First-principles data

S4 Sn1 Ti1 (I-4) by PET-MAD-S 1.6+D3(BJ) (machine-learned potential) -> elastic constant C44 20.36 GPa, Poisson's ratio (Hill average) 0.239, longitudinal speed of sound in a polycrystal 3.429 km/s, transverse speed of sound in a polycrystal 2.007 km/s, elastic Debye temperature 224.6 K
Au2 Sb1 Sc1 (I4/mmm) by PET-MAD-S 1.6 (machine-learned potential) -> elastic constant C44 16.18 GPa, Poisson's ratio (Hill average) 0.415, longitudinal speed of sound in a polycrystal 3.358 km/s, transverse speed of sound in a polycrystal 1.279 km/s, elastic Debye temperature 159.8 K
ordered HgS0.25Se0.75 (P-4m2) by PBEsol -> elastic constant C44 21.89 GPa, Poisson's ratio (Hill average) 0.376, longitudinal speed of sound in a polycrystal 3.032 km/s, transverse speed of sound in a polycrystal 1.353 km/s, elastic Debye temperature 149.4 K
Al4 Mo1 (R-3m) by MACE-MPA-0 (machine-learned potential) -> elastic constant C44 37.57 GPa, Poisson's ratio (Hill average) 0.375, longitudinal speed of sound in a polycrystal 5.691 km/s, transverse speed of sound in a polycrystal 2.548 km/s, elastic Debye temperature 339.5 K
Zn2SeTe (P3m1) by Stillinger-Weber (force field) -> elastic constant C44 22.78 GPa, Poisson's ratio (Hill average) 0.322, longitudinal speed of sound in a polycrystal 4.511 km/s, transverse speed of sound in a polycrystal 2.314 km/s, elastic Debye temperature 261.9 K
TiSi4TaC6 (P3m1) by PET-OMAD-S (machine-learned potential) -> elastic constant C44 57.20 GPa, Poisson's ratio (Hill average) 0.288, longitudinal speed of sound in a polycrystal 8.061 km/s, transverse speed of sound in a polycrystal 4.397 km/s, elastic Debye temperature 648.5 K
Sc5AlSb6 (R3) by MACE-MPA-0 (machine-learned potential) -> elastic constant C44 13.20 GPa, Poisson's ratio (Hill average) 0.386, longitudinal speed of sound in a polycrystal 3.956 km/s, transverse speed of sound in a polycrystal 1.704 km/s, elastic Debye temperature 181.3 K
Cs2 H9 Mg3 Rb1 (R-3m) by PET-OMAD-S+D3(BJ) (machine-learned potential) -> elastic constant C44 19.26 GPa, highest zone-centre vibration of the computed cell 1377 cm⁻¹, energy of mixing from CsMgH3 and RbMgH3 in the R-3m structure 0.660 meV/atom, Poisson's ratio (Hill average) 0.196, longitudinal speed of sound in a polycrystal 4.149 km/s, transverse speed of sound in a polycrystal 2.552 km/s
ordered Rb0.5Li2.5Bi (P3m1) by PBEsol -> elastic constant C44 4.11 GPa, Poisson's ratio (Hill average) 0.254
La2InCd (P4/mmm) by PET-MAD-S 1.6 (machine-learned potential) -> elastic constant C44 24.04 GPa, Poisson's ratio (Hill average) 0.410
Ni1 Si1 Zr1 (P63mc) by PET-OMat-S (machine-learned potential) -> elastic constant C44 110.5 GPa, Poisson's ratio (Hill average) 0.248, longitudinal speed of sound in a polycrystal 6.503 km/s, transverse speed of sound in a polycrystal 3.764 km/s, elastic Debye temperature 500.5 K
Cs1 F6 Hf1 K1 (P312) by PET-MAD-S 1.6 (machine-learned potential) -> elastic constant C44 9.42 GPa, Poisson's ratio (Hill average) 0.343, longitudinal speed of sound in a polycrystal 2.654 km/s, transverse speed of sound in a polycrystal 1.298 km/s, elastic Debye temperature 152.8 K
Bi1 Cu1 Pb1 (F-43m) by HSE06 -> elastic constant C44 9.98 GPa, Poisson's ratio (Hill average) 0.358, longitudinal speed of sound in a polycrystal 2.799 km/s, transverse speed of sound in a polycrystal 1.316 km/s, elastic Debye temperature 148.9 K
Ca2CuGa (Fm-3m) by WC -> elastic constant C44 38.38 GPa, Poisson's ratio (Hill average) 0.267, longitudinal speed of sound in a polycrystal 4.447 km/s, transverse speed of sound in a polycrystal 2.506 km/s, elastic Debye temperature 294.1 K
Cu1 Zn1 Zr2 (P4/mmm) by SevenNet-0 (machine-learned potential) (remark: doubtful: it relaxed to a cell whose proportions differ from the given one's by over 8%) -> elastic constant C44 37.43 GPa, Poisson's ratio (Hill average) 0.422, longitudinal speed of sound in a polycrystal 4.401 km/s, transverse speed of sound in a polycrystal 1.615 km/s, elastic Debye temperature 208.0 K
ordered Pt3Te1.5Se0.5 (R3) by MACE-MPA-0 (machine-learned potential) -> elastic constant C44 11.44 GPa, Poisson's ratio (Hill average) 0.390, longitudinal speed of sound in a polycrystal 3.095 km/s, transverse speed of sound in a polycrystal 1.315 km/s, elastic Debye temperature 160.6 K
Al2 Pt2 Ta1 V1 (P-4m2) by PBEsol -> elastic constant C44 85.15 GPa, Poisson's ratio (Hill average) 0.317, longitudinal speed of sound in a polycrystal 5.039 km/s, transverse speed of sound in a polycrystal 2.607 km/s, elastic Debye temperature 335.2 K
Cu1 In1 Sn2 (P4/mmm) by PET-OMat-S (machine-learned potential) -> elastic constant C44 2.73 GPa, Poisson's ratio (Hill average) 0.434
As2 Ba1 Tl2 (R-3m) by PBEsol -> elastic constant C44 21.81 GPa, Poisson's ratio (Hill average) 0.268, longitudinal speed of sound in a polycrystal 3.043 km/s, transverse speed of sound in a polycrystal 1.714 km/s, elastic Debye temperature 180.6 K
Ga2 Nb1 Sb2 Zr1 (P4mm) by PET-OMat-S (machine-learned potential) -> elastic constant C44 58.84 GPa, Poisson's ratio (Hill average) 0.290, longitudinal speed of sound in a polycrystal 4.529 km/s, transverse speed of sound in a polycrystal 2.463 km/s, elastic Debye temperature 297.8 K
C1 La3 (R-3m) by MACE-MPA-0 (machine-learned potential) -> elastic constant C44 4.67 GPa, Poisson's ratio (Hill average) 0.348, longitudinal speed of sound in a polycrystal 2.669 km/s, transverse speed of sound in a polycrystal 1.288 km/s, elastic Debye temperature 139.2 K
Au5 W1 (R32) by PBEsol -> elastic constant C44 17.45 GPa, Poisson's ratio (Hill average) 0.412, longitudinal speed of sound in a polycrystal 3.612 km/s, transverse speed of sound in a polycrystal 1.397 km/s, elastic Debye temperature 184.6 K
Co2 Nb1 Si2 Ta1 (P-4m2) by MACE-MPA-0 (machine-learned potential) -> elastic constant C44 67.95 GPa, Poisson's ratio (Hill average) 0.341, longitudinal speed of sound in a polycrystal 5.997 km/s, transverse speed of sound in a polycrystal 2.949 km/s, elastic Debye temperature 398.2 K
ZnSc4As4S (R3m) by PET-OMat-S (machine-learned potential) -> elastic constant C44 2.44 GPa, Poisson's ratio (Hill average) 0.448
I6 In2 La1 Rb1 (R3) by PET-MAD-S 1.6 (machine-learned potential) -> elastic constant C44 4.10 GPa, Poisson's ratio (Hill average) 0.403, longitudinal speed of sound in a polycrystal 1.738 km/s, transverse speed of sound in a polycrystal 0.701 km/s, elastic Debye temperature 64.37 K
Al1 Hf2 Na1 O6 (R3) by HISS+SOC -> elastic constant C44 98.62 GPa, highest zone-centre vibration of the computed cell 831.7 cm⁻¹, Poisson's ratio (Hill average) 0.262, longitudinal speed of sound in a polycrystal 6.442 km/s, transverse speed of sound in a polycrystal 3.659 km/s, elastic Debye temperature 538.6 K
La1 N1 Ru2 Si2 (I4/mmm) by PET-OMat-S (machine-learned potential) -> elastic constant C44 53.71 GPa, Poisson's ratio (Hill average) 0.349, longitudinal speed of sound in a polycrystal 5.841 km/s, transverse speed of sound in a polycrystal 2.810 km/s, elastic Debye temperature 371.4 K
C2 N2 Ta1 Ti3 (P-6m2) by PET-OMat-S (machine-learned potential) -> elastic constant C44 75.06 GPa, Poisson's ratio (Hill average) 0.289, longitudinal speed of sound in a polycrystal 7.269 km/s, transverse speed of sound in a polycrystal 3.959 km/s, elastic Debye temperature 606.0 K
Ga1 Se2 Y1 (R-3m) by PBEsol -> elastic constant C44 37.31 GPa, Poisson's ratio (Hill average) 0.223, longitudinal speed of sound in a polycrystal 3.954 km/s, transverse speed of sound in a polycrystal 2.360 km/s, elastic Debye temperature 265.4 K
In1 Lu1 O8 W2 (P-3m1) by PET-MAD-S 1.6 (machine-learned potential) -> elastic constant C44 9.97 GPa, Poisson's ratio (Hill average) 0.310, longitudinal speed of sound in a polycrystal 2.959 km/s, transverse speed of sound in a polycrystal 1.552 km/s, elastic Debye temperature 194.2 K
Al1 As3 In5 Sb3 (P3m1) by PBEsol -> elastic constant C44 20.75 GPa, Poisson's ratio (Hill average) 0.297, Vickers hardness (empirical estimate) 3.516 GPa, longitudinal speed of sound in a polycrystal 3.853 km/s, transverse speed of sound in a polycrystal 2.072 km/s, elastic Debye temperature 220.7 K
chernovite-(Y) (YAsO4) by PBEsol -> elastic constant C44 62.08 GPa, highest zone-centre vibration of the computed cell 863.0 cm⁻¹, Poisson's ratio (Hill average) 0.318, longitudinal speed of sound in a polycrystal 6.637 km/s, transverse speed of sound in a polycrystal 3.430 km/s, elastic Debye temperature 485.0 K